First-principles data

Task: estimate the RPBE on r2SCAN geometries result for solute Be atoms in ScAl [Pm-3m] (rich limits set by the pure elements or spontaneous vacancies, ignoring other compounds) (remark: the same calculation in r2SCAN missed its lab check; this route is in doubt).
Answer: equilibrium activation energy of diffusion by Al vacancies, from its most stable site (Sc-rich) 2.84 eV and equilibrium activation energy of diffusion by Al vacancies, from its most stable site (Al-rich) 3.77 eV